DFT results

AlGaSb2 in P-4m2, Mo_Ga, atomically ordered alloy | r2SCAN+rVV10 (remark: this charge state isn't settled) | nearest-neighbour Mo–Sb distance, charge state 0: 2.70 Å | displacement of Mo from the lattice site in charge state 0: 0.14 Å | nearest-neighbour Mo–Sb distance, charge state -1: 2.62 Å | displacement of Mo from the lattice site in charge state -1: 0.02 Å